Relaxed structures from a DFT study of the reaction O-H* + TiCp2Cl2 → O-Ti(C5H5)2Cl* + HCl (first ligand exchange) on hydroxylated anatase TiO2(001), with 4.7 terminal OH per nm²

They can include metastable forms and reference structures, such as a clean host or a free molecule. Learned potentials proposed many of the starting structures, and made any amorphous part.

A slab (C10ClH21O78Ti37), relaxed in r2SCAN+rVV10 with the first 63 atoms held:
147
Lattice="11.3252 0 0 0 11.3252 0 0 0 30" pbc="T T F"
H 8.209 0.358 6
H 1.219 0.565 6.51
H 5.074 3.08 6.616
O 7.602 0.597 6.709
H 11.316 2.146 6.725
O 0.296 0.587 6.818
O 3.492 0.589 6.821
H 3.692 1.567 6.768
H 7.426 2.144 6.76
O 11.254 3.138 6.787
O 4.137 3.077 6.883
O 7.269 3.125 6.881
O 0.017 5.879 7.621
O 3.733 5.895 7.627
O 7.56 5.909 7.598
O 11.28 9.149 7.622
O 3.805 9.166 7.598
O 7.571 9.197 7.658
Ti 11.31 4.165 8.206
Ti 3.755 10.856 8.22
Ti 7.536 10.867 8.233
Ti 3.772 4.221 8.28
Ti 7.527 4.213 8.252
Ti 11.322 10.812 8.269
Ti -0.001 7.499 8.414
Ti 3.772 7.538 8.405
Ti 7.549 7.511 8.417
O 5.666 11.151 8.643
O 1.909 3.917 8.657
O 9.411 4.004 8.693
O 9.453 11.131 8.65
O 5.644 4.198 8.778
O 5.663 7.532 8.775
O 9.434 7.519 8.785
O 1.884 7.566 8.78
O 1.871 10.9 8.752
O 3.765 3.738 10.233
O 7.541 3.722 10.218
O 11.323 3.737 10.187
O 7.551 11.246 10.197
O 11.315 11.25 10.237
O 3.781 11.277 10.204
O 3.774 7.502 10.328
O 7.546 7.479 10.333
O 11.324 7.494 10.337
Ti 1.874 3.714 10.639
Ti 9.431 3.734 10.633
Ti 5.655 11.305 10.639
Ti 9.438 11.298 10.65
Ti 5.659 3.75 10.664
Ti 1.887 7.501 10.727
Ti 5.658 7.518 10.728
Ti 9.437 7.509 10.728
Ti 1.89 11.271 10.658
O 1.876 1.839 11.058
O 5.665 1.846 11.059
O 9.434 1.844 11.06
O 1.883 5.615 11.093
O 5.657 5.631 11.125
O 9.435 5.617 11.103
O 1.894 9.389 11.119
O 5.66 9.404 11.093
O 9.427 9.398 11.096
O 5.647 11.286 12.6
O 9.46 11.3 12.648
O 1.863 3.718 12.674
O 5.671 3.717 12.696
O 9.433 3.725 12.679
O 1.904 7.506 12.677
O 5.655 7.521 12.695
O 9.405 7.512 12.676
O 1.867 11.294 12.66
Ti 1.882 9.409 13.037
Ti 5.657 9.41 13.027
Ti 9.426 9.418 13.025
Ti 5.658 1.826 13.081
Ti 1.864 1.854 13.127
Ti 9.46 1.874 13.116
Ti 1.886 5.6 13.097
Ti 5.658 5.589 13.116
Ti 9.414 5.607 13.113
O 11.32 9.348 13.413
O 3.77 9.418 13.432
O 7.541 9.426 13.422
O 3.764 1.847 13.533
O 7.57 1.806 13.528
O 3.772 5.599 13.529
O 11.317 5.617 13.525
O 11.314 1.837 13.588
O 7.531 5.609 13.555
O 5.672 1.381 14.957
O 9.426 5.93 15.034
O 1.894 5.956 15.016
O 1.878 9.415 14.99
O 9.43 9.385 14.968
O 5.658 9.463 14.984
O 1.893 1.677 15.106
O 5.633 5.841 15.083
O 9.421 1.776 15.158
Ti 3.772 9.414 15.347
Ti 7.545 9.409 15.347
Ti 11.315 9.363 15.325
Ti 3.798 1.395 15.494
Ti 7.55 1.392 15.479
Ti 3.765 6.085 15.491
Ti 7.541 6.082 15.532
Ti 11.317 6.058 15.471
Ti 0.002 1.447 15.625
O 3.777 7.765 16.121
O 7.519 7.79 16.145
O 7.624 11.054 16.15
O 11.273 11.051 16.065
O 11.317 7.758 16.152
O 3.732 11.04 16.161
O 0.057 4.88 16.771
O 4.134 2.445 16.898
O 7.075 2.505 16.875
H 0.124 3.908 16.945
O 3.63 4.952 16.924
O 7.564 5.039 16.945
H 3.96 3.431 16.959
H 7.367 4.063 16.98
H 6.114 2.472 17.068
O 0.12 2.274 17.22
H 2.874 4.951 17.538
H 1.968 0.174 17.582
H 9.159 3.363 17.774
H 10.882 10.675 18.431
C 1.581 0.272 18.581
C 9.484 3.276 18.794
C 0.31 11.16 19.031
H 10.645 5.135 19.065
Ti 0.264 2.211 19.164
H 8.732 1.267 19.386
Cl 1.964 3.841 19.363
C 10.271 4.213 19.476
H 3.196 1.376 19.602
C 9.29 2.157 19.635
C 2.235 0.893 19.652
C 0.204 0.155 20.397
C 1.373 0.853 20.778
C 10.547 3.695 20.767
C 9.92 2.446 20.877
H 10.69 11.243 21.029
H 11.159 4.168 21.519
H 1.577 1.277 21.749
H 9.929 1.818 21.752

A slab (C10ClH21O78Ti37), relaxed in r2SCAN+rVV10 with the first 63 atoms held:
147
Lattice="11.3252 0 0 0 11.3252 0 0 0 30" pbc="T T F"
H 8.209 0.358 6
H 1.219 0.565 6.51
H 5.074 3.08 6.616
O 7.602 0.597 6.709
H 11.316 2.146 6.725
O 0.296 0.587 6.818
O 3.492 0.589 6.821
H 3.692 1.567 6.768
H 7.426 2.144 6.76
O 11.254 3.138 6.788
O 4.137 3.077 6.883
O 7.269 3.125 6.881
O 0.017 5.879 7.621
O 3.733 5.895 7.627
O 7.56 5.909 7.598
O 11.28 9.149 7.622
O 3.805 9.166 7.598
O 7.571 9.197 7.658
Ti 11.31 4.165 8.206
Ti 3.755 10.856 8.22
Ti 7.536 10.867 8.233
Ti 3.772 4.221 8.28
Ti 7.527 4.213 8.252
Ti 11.322 10.812 8.269
Ti -0.001 7.499 8.414
Ti 3.772 7.538 8.405
Ti 7.549 7.511 8.417
O 9.453 11.131 8.65
O 5.666 11.151 8.643
O 1.91 3.917 8.657
O 9.411 4.004 8.693
O 5.644 4.198 8.778
O 5.663 7.532 8.775
O 9.434 7.519 8.785
O 1.884 7.566 8.78
O 1.871 10.9 8.752
O 3.765 3.738 10.233
O 7.541 3.722 10.218
O 11.323 3.737 10.187
O 7.551 11.246 10.197
O 11.315 11.25 10.237
O 3.781 11.277 10.204
O 3.774 7.502 10.328
O 7.546 7.479 10.333
O 11.324 7.494 10.337
Ti 1.874 3.714 10.639
Ti 9.431 3.734 10.633
Ti 5.655 11.305 10.639
Ti 9.438 11.298 10.65
Ti 5.659 3.75 10.664
Ti 1.887 7.501 10.727
Ti 5.658 7.518 10.728
Ti 9.437 7.51 10.728
Ti 1.89 11.271 10.658
O 1.876 1.839 11.058
O 5.665 1.846 11.06
O 9.434 1.844 11.06
O 1.883 5.615 11.093
O 5.657 5.632 11.125
O 9.435 5.617 11.103
O 1.894 9.389 11.119
O 5.66 9.404 11.093
O 9.427 9.398 11.096
O 5.625 11.294 12.614
O 9.447 11.288 12.62
O 1.885 3.731 12.674
O 5.663 3.729 12.691
O 9.418 3.727 12.683
O 1.877 7.512 12.661
O 5.684 7.516 12.706
O 9.414 7.506 12.695
O 1.885 11.29 12.655
Ti 1.883 9.414 13.037
Ti 5.651 9.415 13.029
Ti 9.427 9.408 13.029
Ti 5.635 1.836 13.098
Ti 9.43 1.846 13.086
Ti 1.876 1.86 13.099
Ti 1.887 5.616 13.089
Ti 5.692 5.586 13.13
Ti 9.415 5.588 13.133
O 3.765 9.401 13.431
O 11.317 9.401 13.43
O 7.542 9.476 13.417
O 3.751 1.848 13.537
O 7.539 1.827 13.512
O 11.318 1.837 13.515
O 3.798 5.632 13.536
O 11.318 5.598 13.54
O 7.543 5.617 13.601
O 5.646 1.51 15.008
O 9.438 1.526 15.009
O 1.901 6.092 14.96
O 1.88 9.363 14.994
O 9.426 9.402 14.982
O 5.653 9.467 14.971
O 1.852 1.654 15.069
O 9.449 5.819 15.111
O 5.652 5.716 15.179
Ti 11.318 9.389 15.345
Ti 7.536 9.457 15.334
Ti 3.768 9.405 15.355
Ti 3.762 1.397 15.522
Ti 7.535 1.426 15.468
Ti 11.31 1.391 15.488
Ti 0.025 6.077 15.486
Ti 3.777 6.086 15.474
Ti 7.557 6.054 15.635
O 3.855 7.755 16.143
O 7.489 7.779 16.086
O 11.322 11.044 16.12
O 11.289 7.762 16.151
O 3.727 11.025 16.157
O 7.555 11.06 16.165
O 7.56 2.625 16.747
O 3.825 2.454 16.922
O 11.158 2.514 16.934
H 0.18 4.006 16.924
O 0.377 4.992 16.863
O 3.313 4.963 16.863
H 3.651 3.438 16.961
H 7.689 3.576 16.969
H 2.348 4.97 17.041
O 7.723 5.253 17.228
H 9.338 7.509 17.515
H 10.406 2.505 17.553
H 5.617 3.599 18.01
H 5.073 6.228 18.279
C 9.243 7.249 18.553
H 10.903 5.821 18.837
C 5.77 4.199 18.892
C 5.494 5.581 19.032
Ti 7.87 5.37 19.162
H 7.408 8.354 19.166
C 10.076 6.37 19.256
Cl 9.23 3.443 19.387
C 8.214 7.682 19.422
C 6.342 3.747 20.091
H 6.702 2.75 20.277
C 5.878 5.972 20.326
C 9.591 6.279 20.586
H 5.773 6.963 20.736
C 8.467 7.111 20.698
C 6.441 4.846 20.978
H 9.997 5.649 21.363
H 7.885 7.263 21.592
H 6.854 4.823 21.974

A slab (C10ClH21O78Ti37), relaxed in r2SCAN+rVV10 with the first 63 atoms held:
147
Lattice="11.3252 0 0 0 11.3252 0 0 0 30" pbc="T T F"
H 8.209 0.358 6
H 1.219 0.565 6.51
H 5.074 3.08 6.616
O 7.602 0.597 6.709
H 11.316 2.146 6.725
O 0.296 0.587 6.818
O 3.492 0.589 6.821
H 3.692 1.567 6.768
H 7.426 2.144 6.76
O 11.254 3.138 6.788
O 4.137 3.077 6.883
O 7.269 3.125 6.881
O 0.017 5.879 7.621
O 3.733 5.895 7.627
O 7.56 5.909 7.598
O 11.28 9.149 7.622
O 3.805 9.166 7.598
O 7.571 9.197 7.658
Ti 11.31 4.165 8.206
Ti 3.755 10.856 8.22
Ti 7.536 10.867 8.233
Ti 3.772 4.221 8.28
Ti 7.527 4.213 8.252
Ti 11.322 10.812 8.269
Ti -0.001 7.499 8.414
Ti 3.772 7.538 8.405
Ti 7.549 7.511 8.417
O 9.453 11.131 8.65
O 5.666 11.151 8.643
O 1.91 3.917 8.657
O 9.411 4.004 8.693
O 5.644 4.198 8.778
O 5.663 7.532 8.775
O 9.434 7.519 8.785
O 1.884 7.566 8.78
O 1.871 10.9 8.752
O 3.765 3.738 10.233
O 7.541 3.722 10.218
O 11.323 3.737 10.187
O 7.551 11.246 10.197
O 11.315 11.25 10.237
O 3.781 11.277 10.204
O 3.774 7.502 10.328
O 7.546 7.479 10.333
O 11.324 7.494 10.337
Ti 1.874 3.714 10.639
Ti 9.431 3.734 10.633
Ti 5.655 11.305 10.639
Ti 9.438 11.298 10.65
Ti 5.659 3.75 10.664
Ti 1.887 7.501 10.727
Ti 5.658 7.518 10.728
Ti 9.437 7.51 10.728
Ti 1.89 11.271 10.658
O 1.876 1.839 11.058
O 5.665 1.846 11.06
O 9.434 1.844 11.06
O 1.883 5.615 11.093
O 5.657 5.632 11.125
O 9.435 5.617 11.103
O 1.894 9.389 11.119
O 5.66 9.404 11.093
O 9.427 9.398 11.096
O 5.654 11.285 12.596
O 9.46 11.299 12.65
O 1.87 3.72 12.672
O 5.664 3.718 12.697
O 9.434 3.726 12.679
O 1.91 7.504 12.68
O 5.657 7.522 12.696
O 9.394 7.513 12.67
O 1.866 11.293 12.66
Ti 1.883 9.411 13.037
Ti 5.66 9.41 13.028
Ti 9.425 9.419 13.026
Ti 5.662 1.822 13.079
Ti 1.855 1.855 13.124
Ti 9.474 1.875 13.118
Ti 1.884 5.599 13.1
Ti 5.656 5.587 13.117
Ti 9.409 5.61 13.105
O 11.319 9.342 13.411
O 3.773 9.432 13.433
O 7.54 9.435 13.428
O 3.767 1.843 13.529
O 7.574 1.815 13.525
O 3.769 5.609 13.539
O 11.315 5.621 13.51
O 11.319 1.835 13.571
O 7.527 5.601 13.556
O 5.676 1.346 14.945
O 1.888 5.923 15.042
O 9.421 5.979 15.017
O 1.88 9.402 14.987
O 9.43 9.354 14.97
O 5.657 9.472 14.988
O 1.894 1.68 15.103
O 5.632 5.847 15.085
O 9.433 1.762 15.16
Ti 11.314 9.344 15.324
Ti 3.772 9.429 15.347
Ti 7.545 9.415 15.355
Ti 3.797 1.399 15.475
Ti 7.556 1.393 15.462
Ti 3.765 6.095 15.498
Ti 7.538 6.095 15.532
Ti 11.302 6.053 15.458
Ti 0.012 1.432 15.653
O 3.773 7.772 16.118
O 11.281 11.018 16.055
O 0.019 7.732 16.163
O 7.503 7.798 16.157
O 3.717 11.051 16.167
O 7.64 11.058 16.157
O 11.256 4.732 16.641
O 4.169 2.503 16.834
O 7.077 2.539 16.824
H 3.992 3.493 16.897
O 7.598 5.051 16.943
H 6.111 2.527 16.997
H 7.418 4.068 16.963
O 3.693 4.986 16.964
O 0.169 2.045 17.309
H 0.482 4.517 17.418
H 2.996 5.002 17.641
H 1.733 11.158 17.69
H 9.354 3.683 17.892
H 8.869 1.065 18.318
C 1.688 0.186 18.706
H 3.297 1.701 18.755
C 9.482 3.15 18.819
C 9.248 1.772 19.04
Ti 0.277 2.075 19.18
Cl 1.561 4.135 19.228
C 2.512 1.169 19.269
H 11.259 10.414 19.525
C 0.719 11.14 19.667
C 10.012 3.694 20
H 10.327 4.716 20.134
C 9.628 1.473 20.363
C 2.086 1.383 20.608
H 9.557 0.506 20.835
C 1.003 0.53 20.863
C 10.131 2.658 20.955
H 2.505 2.103 21.294
H 0.46 0.457 21.791
H 10.521 2.758 21.956

A slab (C10ClH21O78Ti37), relaxed in r2SCAN+rVV10 with the first 63 atoms held:
147
Lattice="11.3252 0 0 0 11.3252 0 0 0 30" pbc="T T F"
H 8.209 0.358 6
H 1.219 0.565 6.51
H 5.074 3.08 6.616
O 7.602 0.597 6.709
H 11.316 2.146 6.725
O 0.296 0.587 6.818
O 3.492 0.589 6.821
H 3.692 1.567 6.768
H 7.426 2.144 6.76
O 11.254 3.138 6.787
O 4.137 3.077 6.883
O 7.269 3.125 6.881
O 0.017 5.879 7.621
O 3.733 5.895 7.627
O 7.56 5.909 7.598
O 11.28 9.149 7.622
O 3.805 9.166 7.598
O 7.571 9.197 7.658
Ti 11.31 4.165 8.206
Ti 3.755 10.856 8.22
Ti 7.536 10.867 8.233
Ti 3.772 4.221 8.28
Ti 7.527 4.213 8.252
Ti 11.322 10.812 8.269
Ti -0.001 7.499 8.414
Ti 3.772 7.538 8.405
Ti 7.549 7.511 8.417
O 5.666 11.151 8.643
O 1.909 3.917 8.657
O 9.411 4.004 8.693
O 9.453 11.131 8.65
O 5.644 4.198 8.778
O 5.663 7.532 8.775
O 9.434 7.519 8.785
O 1.884 7.566 8.78
O 1.871 10.9 8.752
O 3.765 3.738 10.233
O 7.541 3.722 10.218
O 11.323 3.737 10.187
O 7.551 11.246 10.197
O 11.315 11.25 10.237
O 3.781 11.277 10.204
O 3.774 7.502 10.328
O 7.546 7.479 10.333
O 11.324 7.494 10.337
Ti 1.874 3.714 10.639
Ti 9.431 3.734 10.633
Ti 5.655 11.305 10.639
Ti 9.438 11.298 10.65
Ti 5.659 3.75 10.664
Ti 1.887 7.501 10.727
Ti 5.658 7.518 10.728
Ti 9.437 7.509 10.728
Ti 1.89 11.271 10.658
O 1.876 1.839 11.058
O 5.665 1.846 11.059
O 9.434 1.844 11.06
O 1.883 5.615 11.093
O 5.657 5.631 11.125
O 9.435 5.617 11.103
O 1.894 9.389 11.119
O 5.66 9.404 11.093
O 9.427 9.398 11.096
O 1.93 11.283 12.629
O 5.657 11.297 12.633
O 9.407 11.29 12.618
O 1.878 3.72 12.67
O 5.659 3.741 12.696
O 9.441 3.726 12.682
O 1.862 7.496 12.708
O 5.66 7.533 12.661
O 9.455 7.506 12.699
Ti 1.893 9.4 13.038
Ti 5.658 9.425 13.027
Ti 9.435 9.408 13.027
Ti 1.91 1.831 13.087
Ti 9.432 1.847 13.083
Ti 5.662 1.866 13.095
Ti 1.844 5.574 13.13
Ti 5.657 5.63 13.103
Ti 9.463 5.585 13.138
O 3.778 9.398 13.436
O 7.546 9.4 13.427
O -0.001 9.479 13.413
O 0.001 1.819 13.49
O 7.547 1.835 13.516
O 3.791 1.854 13.532
O 3.745 5.628 13.545
O -0.001 5.609 13.584
O 7.552 5.613 13.552
O 1.897 1.49 14.997
O 9.427 1.531 15.018
O 5.642 6.125 14.972
O 5.664 9.371 14.988
O 9.437 9.436 14.975
O 1.887 9.477 14.983
O 5.684 1.629 15.057
O 9.426 5.784 15.125
O 1.884 5.712 15.177
Ti 7.548 9.391 15.343
Ti 0.001 9.472 15.326
Ti 0.014 1.429 15.439
Ti 3.775 9.407 15.359
Ti 3.78 1.392 15.516
Ti 7.551 1.384 15.482
Ti 3.761 6.091 15.475
Ti 7.524 6.086 15.491
Ti 11.307 6.043 15.664
O 0.025 7.792 16.04
O 7.543 11.044 16.128
O 3.68 7.761 16.15
O 7.609 7.77 16.159
O 3.816 11.024 16.166
O 11.297 11.087 16.17
O 0.045 2.796 16.574
O 3.72 2.455 16.91
O 7.632 2.512 16.932
H 3.898 3.439 16.948
H 7.325 4.011 16.907
O 4.231 4.965 16.86
O 7.154 5.002 16.868
H 5.195 4.982 17.038
O 11.165 5.456 17.331
H 10.84 3.005 17.366
H 8.322 2.489 17.615
H 9.598 7.653 17.722
H 1.961 3.772 17.916
H 2.467 6.383 18.348
C 9.641 7.293 18.736
C 1.833 4.304 18.844
H 8.03 5.78 18.772
C 2.078 5.679 19.069
Cl 9.758 3.34 19.203
Ti 11.046 5.397 19.199
C 8.814 6.308 19.292
H 0.071 8.382 19.566
C 10.609 7.656 19.701
C 1.294 3.763 20.023
H 0.97 2.744 20.156
C 1.695 5.98 20.39
C 9.239 6.083 20.63
H 1.773 6.946 20.863
C 10.322 6.934 20.892
C 1.182 4.799 20.98
H 8.818 5.359 21.31
H 10.865 6.999 21.821
H 0.788 4.701 21.98
